the Σ19 (532)[-111] symmetric tilt grain boundary in bcc Fe by DFT-r2SCAN (remark: this method missed its lab check; r2SCAN probably overstates its magnetism; may depend on the cell's size) → grain boundary energy 1.010 J/m², excess volume per area 0.13 Å
WF₄ on the (110) surface of tungsten by detailed balance with unit sticking on rev-vdW-DF2 (remark: this method missed its lab check on binding energies) → log10 of the desorption rate constant in s⁻¹ (200 °C) -27.9, log10 of the desorption rate constant in s⁻¹ (300 °C) -20.0, log10 of the desorption rate constant in s⁻¹ (400 °C) -14.5
GaAs, Fe_Ga defect by DFT-HSE06 (remark: this method missed its lab check on levels) → zero phonon line (electron capture at charge 0) 0.98 eV
substitutional Fe on the W site with an adjacent H adatom in freestanding single-layer 2H-WSe₂ by r²SCAN+rVV10 with spin–orbit coupling (remark: the same atoms are lower as another defect; such values missed their lab check) → transition level above valence band (+1/0) 0.02 eV, transition level below conduction band (+1/0) 1.39 eV, transition level relative to the vacuum level (+1/0) -5.07 eV, transition level above valence band (0/-1) 0.87 eV, transition level below conduction band (0/-1) 0.54 eV, transition level relative to the vacuum level (0/-1) -4.22 eV
amorphous multicomponent oxide with In, Ga and Zn cations in a mole ratio of 1:4:1, defect-free, quenched sample 2 by r²SCAN ΔSCF (remark: such values missed their lab check; a learned potential made the glass) → change in the mean binding-energy difference O 1s less In 3d (relative to crystalline In2O3) 0.28 eV, change in the mean binding-energy difference O 1s less Ga 2p (relative to crystalline β-Ga2O3) -0.16 eV, change in the mean binding-energy difference O 1s less Zn 2p (relative to crystalline ZnO) -0.11 eV
dissociative electron capture by gaseous CHClBr to give CHBr + Cl⁻ by B2GP-PLYP-D3(BJ)//ωB97X-D3(BJ) (remark: not checked against measurements; a ground state's spin is unsure) → thermochemical threshold energy at 0 K 0.17 eV
molecule of O₂ occupying an interstice in an amorphous oxide of In and Zn in the atomic ratio 1:2 by DD-PBE0 (remark: a learned potential made the glass; not checked against measurements, and a related check on crystals missed) → standard deviation over sites beside voids of the effective correlation energy U 0.45 eV
unsupported 8-cation-layer ZrO₂ (110) slab cleaved from the cubic Fm-3m phase, with 3 H2O taken up on each face per 36 Å² cell by r²SCAN on r²SCAN+rVV10 geometries (remark: the same calculation in r2SCAN+rVV10 missed its lab check; the film left that phase as it relaxed, and what it became depends on the search; rough, as the bare film leaves this phase) → energy change from the bare film (per H2O taken up, negative if favorable) -1.395 eV
MoO₂(HCl)NCl* → MoO₂NCl* + HCl* on the Mo/N-terminated β-Mo₂N(001) surface by harmonic transition-state theory on r²SCAN+rVV10//rev-vdW-DF2 (remark: the same calculation in rev-vdW-DF2 missed its lab check on barriers; only an estimate, as no saddle converged) → log10 of the forward rate constant in s⁻¹ (200 °C) 10.0, log10 of the forward rate constant in s⁻¹ (300 °C) 10.3, log10 of the forward rate constant in s⁻¹ (400 °C) 10.6, log10 of the backward rate constant in s⁻¹ (300 °C, per site at unit coverages) 8.3
gaseous Y(NHMe)3 by PBE0-D3(BJ) → Y-N distance (centre to ligand) 2.150 Å, intrinsic atomic orbital charge on the central Y 1.31 e, Bader charge on the central Y 2.10 e
an O vacancy near the interface of amorphous Al2O3 on amorphous In3GaZn2O8, 2.2 Å into the amorphous Al2O3 from interface 1, total charge +2, reaction: H in the O vacancy + H on a nearby anion → the vacancy + H2 by DFT-r2SCAN (remark: one path at one site in one model; not checked against measurements) → reverse barrier 0.14 eV
a-GaF₃, reaction Ga* + 3 F* + Hhfac(g) → Ga vacancy + GaF2(hfac)(g) + HF(g) at a top Ga atom (originally bonded to 5 F), 1.39 nm² cell by RPBE//r²SCAN+rVV10 (remark: r2SCAN+rVV10 missed its lab check on which materials etch; one site of one small amorphous model) → overall reaction energy per atom removed 1.18 eV